First-principles data

crystal, symmetry, system, theory, remark, result
AlSb, F-43m, "Zr on Al's site, charge +1, no free-carrier scattering, 1e20 defects/cm³", PBEsol (partly with r2SCAN force constants) + T-matrix and Boltzmann transport, the same calculation in r2SCAN missed its lab check on dopants that give free carriers; the defect's scattering is probably a little low, phonon thermal conductivity kph at 300 K for a Casimir length of 20 nm 3.44 W/mK; phonon thermal conductivity kph at 300 K for a Casimir length of 100 nm 6.28 W/mK; phonon thermal conductivity kph at 300 K for a Casimir length of 1000 nm 10.3 W/mK
clean m-HfO2(-111), -, "one impact of a neutral 25 eV Ar atom, polar angle 30° from the surface normal, flight line 0.55 Å from Hf 1.2 Å down from the top and 1.68 Å from O 0.6 Å down from the top, slab temperature 0 K, depth = distance below the highest host atom, negative if above", r2SCAN molecular dynamics, "one trajectory, not a mean", potential energy gained by the system at time 37 fs 7.00 eV; potential energy gained by the system at time 45.6 fs 3.92 eV; potential energy gained by the system at time 54.2 fs 5.41 eV; potential energy gained by the system at time 62.7 fs 6.52 eV; potential energy gained by the system at time 71.1 fs 7.07 eV; potential energy gained by the system at time 79.6 fs 7.36 eV
InAs, "F-43m, No. 216", "C substituting for As at the (110) antiphase boundary, after a lateral shift from the ideal structure, charge state -1", PBEsol on r2SCAN geometries, not checked against measurements; the reference site may not be converged, "segregation energy at the site closest to the fault plane (negative = bound) -0.088 eV; segregation energy E_seg on the site near the fault with the lowest r2SCAN energy, which this method does not place lowest, negative when bound -0.057 eV"
hydroxylated α-Al2O3(0001) surface with 15.3 nm⁻² of bridging OH, -, "reaction O-H* + Sn(iPr)(NMe2)3 → O-Sn(iPr)(NMe2)2* + HNMe2 (first ligand exchange), cell area 1.37 nm²", HSE06-D3(BJ)//r2SCAN+rVV10, the saddle may be that of another motion, calculated HOMO–LUMO gap of the thin slab at the TS (including surface states) 4.42 eV
wurtzite-type AlN with zinc substituted on 16.7% and silicon on 16.7% of the cation sites, -, "(0001) film, equibiaxial strain -2%, one SQS realization (Al32Zn8Si8N48), lowest unconstrained path found for polarization switching in 48 f.u.", r2SCAN+rVV10, -, saddle-point volume per cation site 20.56 Å^3; c/a ratio at the saddle point 1.697; calculated bandgap (at the transition state) 2.94 eV
InGaZnO4 (amorphous), -, "Ga atom (bonded to 4 O; 3.18 Å from the defect) at an O vacancy (charge +2; the missing O was bonded to 3 In; nearest metals In at 2.1 Å, In at 2.2 Å, In at 2.4 Å, Ga at 3.2 Å and In at 3.3 Å)", LAK on r2SCAN geometries, "such values missed their lab check; a learned potential made the glass; the sign means little, as η is near 1", ⁷¹Ga quadrupole coupling C_Q (eQV_zz/h) -14.8 MHz
interstitial Si near the interface of Si4O5N2 on Si(001), -, "0.3 Å into the amorphous Si4O5N2 from interface 1, bonded to 1 N + 3 Si at charge +2, bonded to 1 O + 2 Si at charge -2", HSE06 hybrid DFT, one site in one model; a charge may be bound only by the small cell, "net spin moment of the cell at charge -1 1 μB; Si–O bond length, the shortest bond of the Si atom, in charge state -1 1.637 Å; partial charge of the silicon atom from intrinsic atomic orbitals, charge state -1 1.04 e; maximum on-site spin moment from Hirshfeld partitioning, on Si, charge state -1 0.26 μB"
a-InGaO (In:Ga = 2:1), -, "O atom (bonded to 4 In; 3.74 Å from the defect) at interstitial H (charge +1; as a hydroxyl; nearest metals Ga at 2.4 Å, Ga at 2.4 Å, Ga at 2.4 Å, In at 2.8 Å and In at 2.9 Å)", r2SCAN meta-GGA, such values missed their lab check; a learned potential made the glass, ¹⁷O NMR quadrupolar coupling parameter C_Q -1.64 MHz; quadrupolar asymmetry parameter ηQ 0.45
H-Ge(110) surface with each top Ge atom singly terminated, -, "etch step (*Ge)(*GeH)GeF2 + H2O(g) → (*Ge)GeF2(OH) + *GeH2 (H2O breaking the Ge-Ge chain bond; once the site has reacted with 1 HF), cell area 1.36 nm²", transition-state theory on rev-vdW-DF2//r2SCAN+rVV10, r2SCAN+rVV10 missed its lab check on barriers, decadic logarithm of the barrier-crossing frequency per vacant site in s⁻¹ from the gas at 1 Torr and 25 °C -16.9; decadic logarithm of the barrier-crossing frequency per vacant site in s⁻¹ from the gas at 1 Torr and 250 °C -8.9; decadic logarithm of the barrier-crossing frequency per vacant site in s⁻¹ from the gas at 1 Torr and 600 °C -4.5; log10 of the rate constant in s⁻¹ for reaction from the adsorbed state at 25 °C -10.9; log10 of the rate constant in s⁻¹ for reaction from the adsorbed state at 250 °C -1.5
perovskite KTaO3, -, "(111) film at 0% biaxial strain, space group Pm-3m, pseudocubic axes a ≤ b ≤ c, single domain at 0 K and fixed strain", r2SCAN+rVV10 with PBEsol's Born charges and ε∞, this method missed its lab check; the soft mode is very sensitive to the pseudopotentials, "smallest principal static dielectric constant εs,min 221; second-largest principal static dielectric constant 223; largest principal static dielectric constant 223"
TiN, "Fm-3m, No. 225", "(221)-oriented surface, bulk-terminated steps on Ti-terminated (111) terraces, most stable edge termination in PBEsol at chemical potentials midway between the elemental limits, lowest-coordinated atom Ti (CN = 3), N excess of 0.67 per step period versus bulk plus terraces", DFT (PBEsol), not checked against measurements, surface energy σ (chemical potentials midway between the pure elements' limits) 3.42 J m⁻²
TiC, "Fm-3m, No. 225", "vacancy-assisted cadmium migration, Ti-site substitutional–vacancy pair, vacancy also on the Ti site", r2SCAN meta-GGA, this method missed its lab check; a lower path may be missing, activation energy for diffusion with a frozen-in vacancy concentration 2.01 eV
O vacancy with added H and F near the interface of orthorhombic Hf0.5Zr0.5O2(100) on amorphous SiO2, -, offset 0.7 Å from interface no. 1 toward the interior of the orthorhombic Hf0.5Zr0.5O2, r2SCAN meta-GGA, one site in one model; not checked against measurements, "H + F binding energy vs. free atoms, positive when bound, at fixed charge state +1 7.49 eV; binding energy (positive if bound) relative to a free H atom and a free F atom (Fermi level at the CBM of orthorhombic Hf0.5Zr0.5O2) 9.40 eV"
N diffusing through the bulk of bcc Ta, -, -, r2SCAN meta-GGA, this method missed its lab check, activation energy for diffusion (including any defect formation energy) 1.55 eV
amorphous Ta50N32O18 with one added Bi atom, -, "seeded in the largest open-volume sites and relaxed, site-averaged", r2SCAN meta-GGA, a learned potential made the glass, QB(Bi) at the TS of the lowest-Ea hop -0.27 e; Bader volume of Bi at the transition state of the easiest hop 28.4 Å^3; on-site magnetic moment of bismuth at the saddle point of the lowest-activation-energy hop 0 μB; distance from Bi to its nearest atom at the easiest hop's saddle 2.59 Å
wurtzite AlN, -, "oxygen–oxygen defect pair (O_N–O_N), charge -1, spin 1/2, about C1 symmetry, nucleus: N with 4 Al at 1.87 to 1.93 Å, 1.93 Å from the atom with the most spin", HSE06 hybrid DFT, this charge is never the stable one, atomic p spin population ρp (PAW sphere) 0.023 electrons